Computed values

anatase TiO2:La,W (2 La and 1 W at Ti sites, 16-formula-unit cell), energetically preferred among sampled configurations, mechanically free, P1 structure | r²SCAN+rVV10 (remark: not checked against measurements) | W-site ECoN 5.6 | maximum W displacement from the ideal position 0.42 Å | average La–ligand bond length 2.331 Å | minimum bond length around La 2.218 Å | La-site ECoN 5.6 | maximum La displacement from the ideal position 0.19 Å